According to HSE06, the point defect Ru_Ti in rutile titanium dioxide (P42/mnm) (charge +2, spin 1, about C2 symmetry, nucleus: Ru with 6 O at 1.80 to 2.07 Å, part of the defect and with the most spin) (remark: transition-metal guests' couplings missed their lab check; the orbital term is left out, and may be large) has a principal ¹⁰¹Ru hyperfine coupling constant of smallest magnitude of 40.7 MHz, a principal ¹⁰¹Ru hyperfine coupling constant (intermediate in magnitude) of 82.4 MHz, a principal ¹⁰¹Ru hyperfine coupling constant (largest in magnitude) of 88.2 MHz and a core-polarisation contribution to the isotropic ¹⁰¹Ru hyperfine constant of 21.2 MHz.